Simulation summary

aqueous [TiOF2(OH)2]²⁻ (distorted square pyramidal, singlet) was studied in B3LYP-D4/C-PCM with no outer waters, where its highest harmonic wavenumber equals 3814 cm-1.
the aqueous [Ni(C$_3$H$_4$N$_2$)(H$_2$O)$_5$]²⁺ ion (octahedral, triplet, ligand bound by 1 ring N, protonated at ring N; ligand, in any protonation state: pyrazole) was studied in B3LYP-D4/C-PCM with no outer waters, where its highest harmonic wavenumber equals 3825 cm-1.
aqueous [Ce(NH3)(OH)(H2O)7]³⁺ (capped square antiprismatic, singlet) was studied in B3LYP-D4/C-PCM with no outer waters, where its highest harmonic wavenumber equals 3831 cm-1.
aqueous [AuCl(OH)(H2O)2]⁺ (square planar, singlet) was studied in B3LYP-D4/C-PCM with no outer waters, where its highest harmonic wavenumber equals 3743 cm-1.
aqueous [Ag(NH2OH)(H2O)3]⁺ (roughly seesaw, singlet, ligand bound by 1 amine N, protonated at O on N; ligand, in any protonation state: hydroxylamine) was studied in B3LYP-D4/C-PCM with no outer waters, where its highest harmonic wavenumber equals 3845 cm-1.
Within B3LYP-D4/C-PCM with no outer waters, aqueous-phase [TeOF$_5$]− (octahedral structure, 2S + 1 = 1) is found to have a highest harmonic wavenumber of 784 cm-1.
the [Ru(NO$_3$)$_3$(H$_2$O)$_3$] species in an aqueous medium (octahedral, doublet, ligand bound by 3 O; ligand, in any protonation state: nitrate) was studied in B3LYP-D4/C-PCM with no outer waters, where its highest harmonic wavenumber equals 3778 cm-1.
Within B3LYP-D4/C-PCM with no outer waters, [MgCl(H$_2$O)$_5$]⁺(aq) (octahedral structure, 2S + 1 = 1) is found to have a highest harmonic wavenumber of 3841 cm-1.